Relaxed structures from a DFT study of a Si dangling bond (backed by two Si and one O) near the interface of La-doped HfO2/SiO2 on Si(001)

They can include metastable forms and reference structures, such as a clean host or a free molecule. Learned potentials proposed many of the starting structures, and made any amorphous part.

A reaction's end (H4Hf29La4O128Si122, charge +1, net moment 1 μB), relaxed in r2SCAN:
287
Lattice="10.8885 0 0 0 10.8885 0 -0.2157 0.2866 38.3443" pbc="T T T"
Si 7.345 1.499 0.122
Si 6.424 6.61 0.304
Si 3.554 9.485 0.267
Si 9.247 3.977 0.447
Si 1.637 7.015 0.438
Si 4.284 4.357 0.493
Si 9.935 10.041 0.477
Si 0.678 0.967 0.58
Si 5.523 2.632 1.489
Si 5.314 8.33 1.512
Si 10.869 8.217 1.643
Si 8.008 5.516 1.693
Si 2.493 0.048 1.754
Si 8.24 0.093 1.79
Si 10.753 2.783 1.806
Si 2.767 5.531 1.852
Si 4.029 1.42 2.92
Si 6.723 9.6 2.947
Si 6.722 4.061 3.02
Si 9.438 6.881 2.975
Si 1.31 4.147 3.066
Si 4.081 6.986 3.091
Si 1.254 9.54 3.147
Si 9.437 1.488 3.228
Si 5.357 0.062 4.341
Si 2.693 2.768 4.377
Si 5.398 5.503 4.385
Si 10.799 5.525 4.38
Si 8.081 8.238 4.353
Si 10.812 0.057 4.492
Si 8.045 2.821 4.518
Si 2.661 8.237 4.487
Si 4.009 4.161 5.742
Si 1.33 1.423 5.784
Si 6.678 1.409 5.782
Si 9.459 4.186 5.79
Si 1.272 6.857 5.779
Si 6.766 6.857 5.75
Si 4.031 9.619 5.779
Si 9.419 9.579 5.771
Si 8.069 0.053 7.129
Si 5.341 2.799 7.14
Si 10.823 2.797 7.125
Si 2.641 5.493 7.127
Si 5.387 8.224 7.116
Si 10.804 8.236 7.136
Si 2.675 0.067 7.166
Si 8.111 5.531 7.166
Si 4.003 1.445 8.522
Si 9.442 1.422 8.469
Si 1.289 4.145 8.494
Si 6.729 4.146 8.492
Si 4.012 6.863 8.472
Si 9.467 6.892 8.517
Si 1.293 9.586 8.502
Si 6.73 9.587 8.494
Si 10.828 0.095 9.848
Si 5.393 0.085 9.855
Si 2.618 2.784 9.877
Si 8.063 2.754 9.859
Si -0.053 5.521 9.856
Si 5.366 5.509 9.86
Si 2.657 8.204 9.866
Si 8.092 8.244 9.867
Si 9.463 4.124 11.144
Si 3.997 4.129 11.203
Si 6.737 6.871 11.215
Si 4.033 9.606 11.173
Si 9.45 9.64 11.181
Si 1.271 1.444 11.267
Si 6.699 1.428 11.293
Si 1.316 6.834 11.259
Si 8.096 5.428 12.506
Si 10.812 8.276 12.511
Si 10.766 2.84 12.61
Si 2.671 5.415 12.639
Si 5.391 8.278 12.556
Si 2.702 10.953 12.56
Si 8.131 10.973 12.62
Si 5.258 2.779 12.657
Si 9.481 6.82 13.766
Si 6.694 4.148 13.918
Si 4.054 6.872 13.87
Si 1.295 9.636 13.865
Si 9.425 1.502 14.013
Si 6.769 9.606 13.963
Si 3.898 1.412 14.11
Si 1.295 4.051 14.076
Si 0.306 0.453 15.12
Si 7.942 7.91 15.124
Si 2.484 8.052 15.128
Si 0.225 5.843 15.155
Si 5.63 5.784 15.227
Si 5.618 0.291 15.307
Si 7.771 2.62 15.348
Si 1.975 2.165 15.451
O 1.349 6.959 15.561
O 6.794 6.874 15.668
O 6.696 1.444 15.763
O 8.887 8.37 16.372
H 10.78 10.834 16.444
H 5.022 5.217 16.455
O 3.183 8.585 16.495
O 10.477 5.43 16.584
O 8.218 3.417 16.695
O 5.053 10.465 16.656
O 2.022 2.356 17.107
Si 3.794 9.774 17.397
O 2.643 10.839 17.681
Si 8.909 8.314 17.981
Si 8.136 3.961 18.225
Si 10.522 5.625 18.176
Si 1.911 1.246 18.336
O 7.238 5.304 18.36
O 7.423 7.968 18.495
O 9.432 9.743 18.465
O 0.363 0.815 18.62
O 9.884 7.102 18.57
O 9.623 4.397 18.719
O 1.117 5.591 18.805
O 4.314 9.148 18.788
O 7.509 2.787 19.111
O 5.189 6.694 19.096
Si 6.81 6.626 19.208
Si 10.313 10.678 19.466
O 2.588 1.676 19.729
Si 4.276 7.845 19.777
O 5.735 0.96 19.904
O 2.803 7.214 20.046
Si 2.055 5.768 20.119
O 3.22 4.652 20.159
Si 6.567 2.266 20.315
O 0.345 9.566 20.25
O 9.383 0.579 20.484
O 5.591 3.545 20.701
O 7.295 6.672 20.742
O 2.896 9.869 20.886
O 5.121 8.46 21.037
Hf 4.767 10.594 21.103
O 0.584 3.092 21.243
Si 4.276 4.282 21.336
O 1.057 5.654 21.417
La 9.937 7.403 21.5
Si 1.427 9.77 21.492
O 9.484 4.994 21.556
O 8.472 9.182 21.644
Hf 2.117 1.95 21.682
O 7.463 2.085 21.658
Si 0.033 4.401 21.969
O 4.939 5.552 22.088
O 1.09 0.294 22.238
Hf 8.375 0.272 22.164
O 3.934 0.947 22.343
Hf 6.798 8.287 22.334
O 3.451 3.415 22.415
O 1.092 8.532 22.427
O 6.321 10.4 22.406
La 7.344 4.577 22.524
O 7.849 6.8 23.146
O 9.645 0.542 23.593
O -0.024 4.133 23.552
O 2.659 6.802 23.677
O 10.23 7.412 23.769
O 5.302 8.124 23.832
O 1.956 1.986 23.933
Hf 4.5 6.361 23.924
O 5.788 2.598 24.074
Hf 4.002 1.783 24.219
O 7.582 9.11 24.339
Hf 1.17 7.852 24.439
O 6.226 5.178 24.483
Hf 0.492 0.796 24.578
O 1.371 9.896 24.944
Hf 8.652 7.472 24.98
O 4.176 10.824 25.007
Hf 5.876 9.736 25.249
O 0.817 6.016 25.435
Hf 10.719 4.284 25.521
O 9.007 5.478 25.576
O 10.384 2.157 25.746
Hf 5.99 3.69 25.795
O 4.187 5.837 25.859
O 4.208 2.689 26.179
O 2.261 7.917 26.299
O 9.859 8.461 26.251
O 7.701 2.99 26.415
O 4.817 8.676 26.561
Hf 2.783 9.865 26.556
O 6.672 10.906 26.635
O 1.889 0.872 26.693
O 1.536 3.977 26.809
Hf 2.326 5.919 26.785
O 7.434 7.395 26.821
Hf 5.399 6.865 27.349
Hf 9.161 1.983 27.44
O 6.319 5.045 27.37
O 9.884 4.093 27.533
Hf 8.306 5.45 27.54
O 9.683 10.909 27.731
Hf 3.174 1.987 27.811
O 4.062 10.896 27.94
Hf 9.009 8.792 27.996
O 3.799 5.958 28.291
O 1.08 6.129 28.401
O 1.722 9.561 28.406
Hf 6.147 0.353 28.518
O 9.239 6.808 28.695
O -0.147 2.139 28.809
Hf 0.671 4.055 28.807
O 7.611 1.78 28.943
O 5.036 2.132 29.044
O 7.412 9.611 29.019
O 2.515 3.388 29.155
Hf 0.35 11.057 29.151
O 5.776 7.236 29.29
O 8.04 4.641 29.428
O 10.349 9.162 29.488
O 2.264 0.924 29.569
Hf 1.149 7.731 29.69
O 3.209 8.019 29.814
Hf 3.251 10.039 29.956
Hf 6.7 3.295 30.127
O 5.254 10.225 30.139
Hf 4.13 6.174 30.237
O 5.105 4.436 30.524
Hf 6.464 8.636 30.62
O -0.053 4.642 30.658
O 2.175 5.797 30.839
Hf 9.083 5.899 30.802
O 8.102 7.625 30.896
O -0.169 7.149 31.021
La 3.588 2.351 31.137
O -0.083 0.531 31.166
O 1.493 9.25 31.188
O 6.109 2.014 31.651
O 1.188 2.909 31.744
O 5.111 7.443 31.742
O 7.858 4.277 31.842
Si 1.342 4.689 31.797
O 3.356 10.887 31.855
La 9.767 8.974 31.975
Si 0.059 1.794 32.173
O 9.45 2.346 32.297
O 7.242 9.605 32.449
O 2.951 4.314 32.541
O 9.257 6.553 32.928
Hf 2.288 9.692 33.041
Si 8.487 3.396 33.055
O 0.668 5.24 33.154
Si 6.034 1.975 33.274
Si 4.631 7.443 33.305
O 3.097 7.929 33.354
O 4.829 3.046 33.627
O 0.537 1.336 33.684
O 5.769 0.471 33.813
Si 3.985 4.461 33.772
O 4.803 5.874 33.751
O 7.39 2.559 33.906
Si 10.146 5.615 33.859
O 0.303 9.726 33.873
Si 6.471 9.87 33.856
O 9.329 4.234 34.133
O 5.498 8.574 34.096
O 3.07 10.663 34.608
Si 0.058 11.087 34.761
O 3.258 4.46 35.194
O 7.401 9.887 35.205
O 9.438 0.542 35.261
O 10.508 6.199 35.323
Si 2.627 0.407 35.991
O 2.761 2.023 36.033
O 1.006 11.008 36.078
Si 8.251 10.819 36.209
Si 2.5 3.584 36.296
O 0.948 4.06 36.322
Si 0.096 5.41 36.638
O 7.261 0.98 37.014
O 3.48 10.643 37.232
H 6.844 7.416 37.413
O 9.035 9.958 37.357
O 9.694 4.995 37.511
O 0.968 6.471 37.478
H 0.815 1.82 37.617
O 3.142 3.944 37.724
O 8.018 3.123 38.206
O 5.09 5.759 38.198
O 2.416 8.475 38.232

A reaction's end (H4Hf29La4O128Si122, charge +1, net moment 1 μB), relaxed in r2SCAN:
287
Lattice="10.8885 0 0 0 10.8885 0 -0.2157 0.2866 38.3443" pbc="T T T"
Si 7.338 1.492 0.131
Si 6.416 6.594 0.303
Si 3.552 9.474 0.27
Si 9.242 3.966 0.449
Si 1.639 7.005 0.443
Si 4.28 4.343 0.496
Si 9.935 10.03 0.48
Si 0.675 0.953 0.585
Si 5.517 2.617 1.473
Si 5.313 8.32 1.5
Si 10.869 8.201 1.633
Si 8.001 5.503 1.686
Si 2.489 0.031 1.753
Si 8.242 0.085 1.782
Si 10.747 2.772 1.802
Si 2.768 5.519 1.846
Si 4.025 1.409 2.915
Si 6.723 9.589 2.94
Si 6.712 4.048 3.015
Si 9.434 6.87 2.968
Si 1.306 4.135 3.062
Si 4.08 6.977 3.087
Si 1.246 9.526 3.147
Si 9.433 1.476 3.23
Si 5.354 0.05 4.325
Si 8.078 8.225 4.34
Si 2.688 2.756 4.364
Si 5.393 5.494 4.368
Si 10.792 5.512 4.366
Si 10.805 0.045 4.48
Si 8.037 2.809 4.503
Si 2.657 8.222 4.471
Si 4.004 4.15 5.73
Si 6.764 6.843 5.74
Si 1.326 1.408 5.775
Si 6.673 1.395 5.773
Si 9.452 4.172 5.779
Si 1.268 6.841 5.767
Si 4.029 9.602 5.763
Si 9.414 9.565 5.765
Si 5.335 2.788 7.117
Si 10.813 2.782 7.104
Si 2.635 5.477 7.109
Si 5.387 8.214 7.094
Si 10.803 8.22 7.115
Si 2.672 10.934 7.141
Si 8.064 10.927 7.115
Si 8.104 5.514 7.15
Si 4.013 6.849 8.449
Si 4.001 1.421 8.493
Si 9.434 1.41 8.459
Si 1.28 4.127 8.476
Si 6.719 4.131 8.482
Si 9.463 6.878 8.498
Si 1.289 9.568 8.487
Si 6.724 9.575 8.485
Si 5.393 0.085 9.838
Si 10.82 0.074 9.82
Si 2.594 2.735 9.833
Si 8.05 2.741 9.843
Si 5.356 5.502 9.839
Si 10.821 5.497 9.832
Si 2.676 8.197 9.837
Si 8.089 8.227 9.842
Si 9.444 4.109 11.137
Si 3.996 4.069 11.151
Si 6.753 6.839 11.2
Si 1.293 6.858 11.217
Si 4.029 9.614 11.159
Si 9.44 9.629 11.163
Si 1.259 1.409 11.253
Si 6.69 1.426 11.296
Si 2.439 5.19 12.468
Si 8.095 5.415 12.514
Si 5.467 8.326 12.492
Si 10.805 8.275 12.488
Si 10.721 2.78 12.575
Si 2.696 10.941 12.558
Si 8.132 10.967 12.603
Si 5.237 2.769 12.663
H 3.592 5.847 13.413
Si 9.508 6.809 13.75
Si 6.681 4.135 13.93
Si 1.269 9.632 13.855
Si 9.403 1.477 14.031
Si 6.809 9.602 13.982
Si 3.892 1.389 14.118
Si 1.21 3.956 14.094
Si 4.279 7.128 14.067
Si 0.286 0.43 15.135
Si 0.232 5.811 15.129
Si 8.038 7.928 15.136
Si 2.451 8.095 15.151
Si 5.614 0.271 15.302
Si 5.748 5.798 15.318
Si 7.752 2.603 15.362
O 1.452 6.852 15.449
Si 1.971 2.118 15.462
O 6.966 6.829 15.728
O 6.678 1.427 15.79
O 8.975 8.419 16.376
H 10.772 10.796 16.456
O 10.509 5.482 16.586
O 3.055 8.61 16.564
O 5.035 10.391 16.615
O 8.212 3.413 16.698
O 2 2.377 17.107
Si 3.772 9.781 17.419
O 2.681 10.899 17.707
Si 8.936 8.334 17.989
Si 8.143 3.966 18.229
Si 10.54 5.644 18.183
Si 1.911 1.283 18.356
O 7.237 5.305 18.365
O 7.439 7.967 18.454
O 9.428 9.763 18.5
O 0.368 0.828 18.624
O 9.904 7.12 18.583
O 9.636 4.41 18.698
O 1.13 5.601 18.821
O 4.317 9.149 18.791
O 7.531 2.793 19.126
O 5.204 6.712 19.098
Si 6.826 6.642 19.203
Si 10.325 10.697 19.489
O 2.583 1.721 19.743
Si 4.288 7.855 19.791
O 5.752 0.968 19.915
Si 2.068 5.778 20.138
O 2.817 7.223 20.062
O 3.237 4.667 20.172
Si 6.585 2.274 20.33
O 0.367 9.582 20.255
O 9.408 0.603 20.514
O 5.605 3.55 20.711
O 7.32 6.707 20.731
O 2.916 9.885 20.887
O 5.138 8.476 21.044
Hf 4.784 10.613 21.125
O 0.586 3.106 21.25
Si 4.294 4.293 21.348
O 1.067 5.662 21.433
O 9.489 5.013 21.531
La 9.951 7.422 21.509
Si 1.448 9.784 21.498
Hf 2.123 1.974 21.704
O 7.478 2.094 21.674
O 8.488 9.203 21.652
Si 0.027 4.413 21.97
O 4.969 5.563 22.092
O 1.11 0.305 22.244
Hf 8.396 0.284 22.192
Hf 6.815 8.302 22.341
O 3.943 0.968 22.351
O 3.463 3.438 22.43
O 1.112 8.541 22.426
O 6.335 10.415 22.424
La 7.366 4.586 22.54
O 7.871 6.813 23.145
O 9.67 0.547 23.617
O -0.066 4.139 23.55
O 2.685 6.813 23.661
O 10.247 7.429 23.777
O 5.322 8.131 23.838
O 1.963 2.007 23.941
Hf 4.521 6.367 23.93
O 5.792 2.616 24.08
Hf 4.012 1.795 24.237
O 7.598 9.124 24.342
Hf 1.196 7.851 24.435
O 6.251 5.193 24.492
Hf 0.517 0.805 24.61
O 1.391 9.893 24.943
Hf 8.668 7.488 24.989
O 4.194 10.831 25.007
Hf 5.887 9.742 25.257
O 0.846 6.004 25.415
Hf 10.722 4.288 25.528
O 9.022 5.497 25.588
O 10.391 2.167 25.759
Hf 5.996 3.707 25.804
O 4.198 5.832 25.858
O 4.216 2.699 26.188
O 2.27 7.911 26.3
O 9.863 8.475 26.262
O 7.706 2.998 26.413
O 4.817 8.682 26.561
Hf 2.788 9.863 26.562
O 6.679 10.909 26.647
O 1.901 0.882 26.663
O 1.539 3.974 26.817
Hf 2.335 5.913 26.791
O 7.436 7.412 26.824
Hf 9.159 1.991 27.449
O 6.328 5.057 27.378
Hf 5.403 6.874 27.356
O 9.887 4.102 27.538
Hf 8.315 5.465 27.55
O 9.681 10.919 27.74
Hf 3.172 1.994 27.814
O 4.06 10.903 27.939
Hf 9.004 8.806 28.005
O 3.806 5.956 28.292
O 1.081 6.132 28.398
O 1.713 9.572 28.399
Hf 6.142 0.362 28.527
O 9.245 6.823 28.699
O -0.149 2.145 28.817
Hf 0.671 4.06 28.817
O 7.607 1.793 28.946
O 5.029 2.138 29.046
O 7.41 9.624 29.032
O 2.515 3.394 29.161
Hf 0.343 11.062 29.168
O 5.773 7.246 29.293
O 8.043 4.651 29.434
O 10.342 9.17 29.497
O 2.259 0.929 29.563
Hf 1.139 7.737 29.69
O 3.202 8.022 29.8
Hf 3.242 10.043 29.96
Hf 6.7 3.307 30.135
O 5.246 10.23 30.141
Hf 4.125 6.182 30.241
O 5.104 4.445 30.526
Hf 6.46 8.645 30.63
O -0.056 4.65 30.662
O 2.17 5.802 30.839
Hf 9.082 5.905 30.816
O 8.097 7.628 30.899
O -0.17 7.157 31.029
La 3.585 2.356 31.144
O -0.087 0.536 31.177
O 1.495 9.261 31.178
O 6.108 2.018 31.651
O 1.183 2.915 31.748
O 5.102 7.452 31.742
O 7.853 4.282 31.846
Si 1.34 4.695 31.804
O 3.347 10.897 31.855
La 9.758 8.978 31.988
Si 0.054 1.802 32.184
O 9.444 2.353 32.297
O 2.945 4.32 32.543
O 7.237 9.608 32.453
O 9.254 6.557 32.934
Hf 2.283 9.7 33.046
Si 8.481 3.4 33.061
O 0.663 5.247 33.157
Si 6.029 1.978 33.275
Si 4.621 7.449 33.307
O 3.087 7.934 33.349
O 4.823 3.05 33.619
O 0.531 1.344 33.692
O 4.796 5.879 33.748
O 5.764 0.474 33.811
Si 3.979 4.465 33.777
O 7.385 2.564 33.908
Si 10.142 5.62 33.869
O 0.299 9.734 33.868
Si 6.465 9.873 33.862
O 9.324 4.238 34.136
O 5.487 8.58 34.095
O 3.065 10.66 34.61
Si 0.051 11.091 34.768
O 3.259 4.458 35.199
O 7.396 9.887 35.206
O 9.43 0.541 35.26
O 10.502 6.202 35.33
Si 2.625 0.404 35.997
O 2.758 2.02 36.024
O 1.003 11.003 36.078
Si 8.245 10.817 36.218
Si 2.493 3.58 36.298
O 0.941 4.056 36.306
Si 0.092 5.404 36.643
O 7.25 0.974 37.017
O 3.475 10.637 37.234
H 6.84 7.399 37.413
O 9.035 9.953 37.354
O 9.691 4.983 37.511
O 0.97 6.459 37.479
H 0.816 1.81 37.624
O 3.126 3.936 37.727
O 8.013 3.114 38.201
O 5.083 5.745 38.19
O 2.413 8.466 38.225

A reaction's end (H4Hf29La4O128Si122, charge +1, net moment 1 μB), relaxed in HSE06:
287
Lattice="10.8885 0 0 0 10.8885 0 -0.2157 0.2866 38.3443" pbc="T T T"
Si 7.347 1.498 0.144
Si 6.425 6.611 0.324
Si 3.548 9.478 0.285
Si 9.245 3.975 0.46
Si 4.292 4.357 0.515
Si 1.629 7.016 0.461
Si 9.928 10.038 0.511
Si 0.67 0.956 0.613
Si 5.528 2.629 1.508
Si 5.308 8.327 1.528
Si 8.009 5.515 1.707
Si 10.869 8.218 1.671
Si 2.492 0.043 1.774
Si 8.235 0.094 1.814
Si 10.747 2.78 1.823
Si 2.764 5.527 1.865
Si 4.029 1.419 2.931
Si 6.724 4.06 3.032
Si 9.436 6.88 2.99
Si 6.716 9.598 2.959
Si 1.307 4.144 3.077
Si 4.076 6.985 3.102
Si 9.433 1.49 3.245
Si 1.254 9.54 3.166
Si 5.354 0.062 4.35
Si 2.692 2.766 4.382
Si 5.396 5.503 4.389
Si 10.798 5.524 4.388
Si 8.077 8.238 4.359
Si 10.811 0.059 4.502
Si 8.042 2.822 4.532
Si 2.659 8.234 4.499
Si 4.008 4.161 5.742
Si 1.33 1.424 5.788
Si 6.674 1.409 5.787
Si 9.458 4.187 5.796
Si 1.27 6.855 5.784
Si 6.763 6.857 5.752
Si 4.029 9.619 5.784
Si 9.416 9.579 5.773
Si 8.068 0.053 7.128
Si 5.338 2.8 7.138
Si 10.822 2.798 7.125
Si 2.64 5.493 7.126
Si 5.385 8.224 7.114
Si 10.802 8.237 7.134
Si 2.674 0.068 7.166
Si 8.109 5.532 7.165
Si 4 1.447 8.516
Si 9.441 1.423 8.463
Si 1.287 4.146 8.488
Si 6.728 4.147 8.485
Si 4.011 6.863 8.466
Si 9.464 6.894 8.511
Si 1.29 9.586 8.496
Si 6.728 9.588 8.487
Si 5.392 0.087 9.843
Si 10.827 0.097 9.837
Si 8.061 2.755 9.848
Si -0.054 5.524 9.844
Si 5.366 5.511 9.848
Si 2.615 2.784 9.867
Si 2.654 8.204 9.855
Si 8.09 8.246 9.856
Si 9.462 4.126 11.125
Si 3.996 4.131 11.185
Si 1.313 6.835 11.244
Si 6.737 6.872 11.201
Si 4.031 9.609 11.153
Si 9.448 9.642 11.165
Si 1.268 1.446 11.254
Si 6.696 1.43 11.277
Si 8.096 5.428 12.485
Si 5.389 8.283 12.532
Si 10.808 8.277 12.491
Si 2.702 10.956 12.538
Si 5.254 2.779 12.635
Si 10.765 2.844 12.589
Si 2.67 5.417 12.617
Si 8.131 10.977 12.599
Si 9.481 6.82 13.746
Si 4.048 6.878 13.84
Si 1.291 9.642 13.835
Si 6.69 4.149 13.889
Si 6.768 9.61 13.934
Si 9.421 1.511 13.988
Si 1.298 4.052 14.048
Si 3.897 1.413 14.085
Si 0.308 0.466 15.083
Si 0.232 5.843 15.127
Si 7.934 7.911 15.092
Si 2.479 8.059 15.097
Si 5.623 5.787 15.188
Si 5.618 0.293 15.278
Si 7.763 2.624 15.32
Si 1.978 2.167 15.42
O 1.351 6.963 15.521
O 6.783 6.877 15.622
O 6.693 1.445 15.729
O 8.867 8.364 16.346
H 5.018 5.221 16.418
H 10.781 10.849 16.406
O 3.173 8.601 16.459
O 10.501 5.42 16.558
O 5.057 10.457 16.621
O 8.206 3.428 16.663
O 2.023 2.353 17.075
Si 3.797 9.776 17.366
O 2.665 10.854 17.659
Si 8.917 8.305 17.952
Si 10.527 5.621 18.147
Si 8.129 3.969 18.191
Si 1.916 1.25 18.309
O 7.24 5.314 18.345
O 9.457 9.73 18.42
O 9.891 7.096 18.532
O 7.441 7.97 18.496
O 0.374 0.8 18.583
O 9.617 4.401 18.685
O 1.115 5.59 18.786
O 4.311 9.145 18.755
O 7.492 2.797 19.069
O 5.201 6.708 19.082
Si 6.818 6.632 19.198
Si 10.321 10.668 19.427
O 2.57 1.683 19.709
Si 4.281 7.854 19.755
O 5.706 0.998 19.892
O 2.813 7.213 20.015
O 3.216 4.657 20.137
Si 2.057 5.775 20.094
O 0.342 9.566 20.235
Si 6.559 2.292 20.284
O 9.372 0.569 20.425
O 5.603 3.583 20.678
O 7.296 6.668 20.735
O 2.894 9.87 20.861
O 5.124 8.478 21.011
Hf 4.76 10.607 21.081
O 0.588 3.106 21.257
Si 4.274 4.296 21.313
O 1.062 5.669 21.393
La 9.945 7.418 21.515
Si 1.427 9.775 21.47
O 7.467 2.112 21.614
O 9.5 5.015 21.58
Hf 2.123 1.957 21.671
O 8.486 9.184 21.656
Si 0.051 4.42 21.976
Hf 8.376 0.291 22.112
O 4.917 5.57 22.067
O 1.087 0.297 22.211
Hf 6.796 8.312 22.336
O 6.342 10.413 22.341
O 3.919 0.923 22.352
O 3.471 3.405 22.38
O 1.094 8.544 22.414
La 7.332 4.627 22.457
O 7.835 6.81 23.151
O 9.633 0.573 23.55
O 0.021 4.165 23.558
O 2.656 6.814 23.687
O 10.223 7.458 23.771
O 5.296 8.131 23.824
O 1.957 1.979 23.914
Hf 4.494 6.365 23.919
O 5.793 2.495 24.105
Hf 3.994 1.74 24.238
O 7.559 9.11 24.344
O 6.181 5.111 24.429
Hf 1.171 7.875 24.436
Hf 0.468 0.807 24.538
Hf 8.649 7.483 24.986
O 1.35 9.923 24.951
O 4.173 10.791 25.034
Hf 5.874 9.714 25.293
O 0.803 6.05 25.442
Hf 10.725 4.304 25.525
O 9.008 5.49 25.581
O 10.397 2.158 25.741
Hf 6.015 3.643 25.769
O 4.182 5.888 25.86
O 4.221 2.681 26.19
O 2.239 7.946 26.295
O 9.825 8.481 26.267
O 7.729 2.985 26.421
O 4.812 8.659 26.588
Hf 2.777 9.881 26.574
O 1.93 0.879 26.719
O 6.67 10.886 26.67
O 1.526 4.024 26.805
Hf 2.32 5.954 26.785
O 7.424 7.385 26.82
O 6.317 5.031 27.332
Hf 5.398 6.849 27.36
Hf 9.181 1.984 27.451
O 9.89 4.096 27.538
Hf 8.299 5.44 27.538
Hf 3.215 1.969 27.841
O 9.69 10.913 27.767
Hf 9.012 8.788 28.025
O 4.077 10.877 27.972
O 3.793 5.965 28.297
O 1.089 6.145 28.412
O 1.733 9.564 28.44
Hf 6.162 0.335 28.554
O 9.226 6.8 28.7
O -0.127 2.142 28.809
Hf 0.69 4.062 28.801
O 7.615 1.781 28.953
O 7.417 9.595 29.05
O 5.044 2.109 29.076
O 2.524 3.375 29.152
Hf 0.356 11.061 29.18
O 5.778 7.216 29.311
O 8.025 4.642 29.429
O 10.359 9.159 29.507
O 2.278 0.92 29.593
Hf 1.156 7.737 29.714
O 3.211 8.012 29.856
Hf 3.259 10.036 29.98
Hf 6.701 3.289 30.143
Hf 4.132 6.165 30.245
O 5.265 10.2 30.165
O 5.1 4.421 30.529
Hf 6.467 8.611 30.647
O -0.045 4.631 30.659
Hf 9.091 5.892 30.798
O 2.182 5.764 30.851
O 8.114 7.617 30.914
O -0.167 7.138 31.024
O -0.089 0.536 31.186
La 3.582 2.356 31.154
O 1.492 9.249 31.215
O 6.098 2.015 31.669
O 1.187 2.9 31.767
O 7.866 4.27 31.842
Si 1.336 4.674 31.807
O 5.117 7.417 31.767
O 3.353 10.891 31.871
La 9.777 8.947 31.996
Si 0.055 1.792 32.197
O 9.452 2.35 32.323
O 7.265 9.585 32.48
O 2.946 4.297 32.568
O 9.272 6.563 32.94
Si 8.482 3.399 33.066
Hf 2.295 9.697 33.063
O 0.657 5.226 33.159
Si 6.032 1.969 33.288
Si 4.637 7.433 33.329
O 3.114 7.941 33.377
O 4.825 3.034 33.646
O 0.523 1.326 33.705
O 5.791 0.46 33.822
Si 3.981 4.448 33.795
O 4.792 5.864 33.778
O 7.384 2.568 33.913
Si 10.144 5.614 33.871
O 0.304 9.721 33.888
Si 6.486 9.857 33.878
O 9.309 4.247 34.144
O 5.513 8.561 34.111
O 3.062 10.675 34.631
Si 0.053 11.075 34.78
O 3.262 4.44 35.217
O 7.393 9.88 35.241
O 9.435 0.518 35.286
O 10.516 6.188 35.335
Si 2.617 0.404 36.016
O 2.747 2.017 36.075
O 1 11.001 36.096
Si 8.249 10.808 36.241
Si 2.505 3.58 36.327
O 0.959 4.069 36.362
Si 0.093 5.41 36.659
O 7.264 0.975 37.044
O 3.468 10.633 37.252
H 6.84 7.418 37.432
O 9.029 9.956 37.394
O 9.692 4.985 37.524
O 0.94 6.485 37.504
H 0.796 1.798 37.642
O 3.16 3.938 37.746
O 8.01 3.124 38.23
O 5.096 5.758 38.225
O 2.413 8.468 38.259
